Computed values

Task: estimate the r2SCAN on HSE06 geometries result for Ir(Ti) in antiferrodistortive strontium titanium trioxide (charge +1, spin 1, about C1 symmetry, nucleus: Sr with 12 O at 2.64 to 2.87 Å, 3.4 Å from the atom with the most spin) (remark: some of the distortion may be the host's own; the isotropic part lacks core polarization).
Answer: strontium-87 Fermi-contact hyperfine coupling -1.11 MHz and axial hyperfine constant b(⁸⁷Sr) (with A∥ = a + 2b) -0.18 MHz

Task: estimate the HSE06 hybrid DFT result for the (Sr(Hf) + Zr(Hf)) complex in monoclinic hafnium(IV) oxide (P21/c) (charge -1, spin 1/2, about C1 symmetry, nucleus: Sr with 7 O at 2.28 to 2.48 Å, part of the defect, 2.37 Å from the atom with the most spin) (remark: the isotropic part lacks core polarization).
Answer: strontium-87 Fermi-contact hyperfine coupling -17.1 MHz and axial hyperfine constant b(⁸⁷Sr) (with A∥ = a + 2b) -5.60 MHz

Q: What does DD-PBE0 on HSE06 geometries give for the (N(O) + Sr(Hf)) complex in hafnium zirconate (Pc) (polar orthorhombic phase, Hf and Zr in alternate (001) planes, charge 0, spin 1/2, on the O site with 2 Hf and 1 Zr at a mean 2.11 Å, about C1 symmetry, nucleus: Sr with 7 O at 2.34 to 2.93 Å and 1 N at 2.70 Å, part of the defect, 2.7 Å from the atom with the most spin) (remark: the isotropic part lacks core polarization)?
A: The strontium-87 Fermi-contact hyperfine coupling is 0.64 MHz and the axial hyperfine constant b(⁸⁷Sr) (with A∥ = a + 2b) is -0.32 MHz.